Formula & Space group & Case & Method & Remark & Result & measured \\
\hline
BiVO5 & C2/c & +0.75% biaxial strain in the (001) plane & TASK & - & theoretical band-gap energy 1.4 eV & - \\
Zn2YSi2 & P4/mmm & - & r2SCAN & - & density of electronic states g(E) within roughly 0.4 eV on either side of the Fermi level 0.292 states/eV per atom; highest Gamma-point phonon wavenumber of the calculated cell 474.6 cm^-1 & - \\
Ga2SSe2 & Imm2 & +1% biaxial strain in the (001) plane & LDA & - & E_strain 1.040 meV per atom; average in-plane stress (σxx + σyy)/2 (tensile > 0) 0.787 GPa & - \\
V2Hf2N3 & Imm2 & - & PBEsol & - & B0 246 GPa & - \\
gamma''-Ni3Nb & I4/mmm & -1% uniaxial strain along [001] & PET-OMat-S (machine-learned potential) & - & E_strain 0.717 meV per atom; uniaxial stress (+ tensile, − compressive) -1.772 GPa & - \\
Zn4MgSe2STe2 & Cm & - & HISS+SOC & - & hole eff. mass (directional harmonic avg.) 0.329 m0; mixing energy relative to MgZn4Se3Te2 and MgZn4S3Te2 in the Cm structure 2.359 meV per atom & - \\
BaSrAsBr & R3m & - & PBEsol & - & low-frequency dielectric constant 13 & - \\
AlYN2 & P3m1 & - & PBEsol & - & effective mass of electrons 0.25 m0 & - \\
NiSrSi2 & R3m & - & r2SCAN & - & enthalpy of formation -0.5 eV/atom & - \\
Al4CuRh & R-3m & - & r2SCAN+rVV10 & - & density of electronic states g(E) within roughly 0.2 eV on either side of the Fermi level 0.344 states/eV per atom & - \\
Sc2Te & P6_3mc & - & r2SCAN & - & wavenumber of the lowest-lying optical phonon at the Brillouin zone centre (negative if imaginary) 52.11 cm^-1 & - \\
InAlK2O4 & P2/m & on the lattice of K2ScInO4 & WC & - & theoretical band-gap energy 2.2 eV & - \\
CuLaSi & P6_3/mmc & -4.5% uniaxial strain along [11-20] & PET-OMat-S (machine-learned potential) & - & E_strain 14.13 meV per atom; uniaxial stress (+ tensile, − compressive) -4.257 GPa & - \\
La2TeH4 & R-3m & - & HSE06 & - & effective mass of electrons 0.57 m0 & - \\
TiK2H6 & P-62m & - & HSE06 & without LO-TO splitting & highest optical phonon frequency at Γ 1469 cm^-1 & - \\
GeSn2C3 & P3m1 & - & PBEsol & - & volume per atom 15 A^3/atom & - \\
GaIn2Cd3Sb3S3 & Cm & - & HSE06 & - & theoretical band-gap energy 0.5 eV & - \\
Al4NAs3 & Pmm2 & - & LDA & - & volume per atom 18 A^3/atom & - \\
CaY2SnO6 & R3 & - & r2SCAN+rVV10 & - & theoretical band-gap energy 4.2 eV & - \\
AlP & P42/mnm & - & LDA & - & theoretical lowest direct band-gap energy E_dir 1.687 eV & AlP (zincblende, F-43m): smallest direct gap = 3.62 eV (298 K) \\
Pt4CrV & Pmmm & -1.5% uniaxial strain along [010] & r2SCAN & doubtful; without LO-TO splitting & highest optical phonon frequency at Γ 242 cm^-1 & - \\
VLi2KO4 & I-42m & - & HSE12+SOC & - & theoretical band-gap energy 6.0 eV & - \\
YMg5 & Cmmm & +1.2% shear strain between [001] and [100] & r2SCAN & - & mean nearest-neighbour distance 3.140 Å; shortest bond length from Mg to its first coordination sphere 3.015 Å; maximum first-shell bond length around magnesium 3.366 Å & - \\
Al2AsSb & P-4m2 & - & PBEsol & - & effective mass of electrons 0.13 m0 & - \\